Calculated properties

We ran rev-vdW-DF2 on NH$_2$NH adsorbed on the (111) face of rhodium with an existing adlayer of 1.3 acac/nm² (1.57 nm² cell, acac: acetylacetonate) and found that its shortest bond from adsorbate N to surface Rh is 2.07 Å, its longest N-H bond length within the adsorbate is 1.04 Å and its N-N bond length within the adsorbate is 1.45 Å.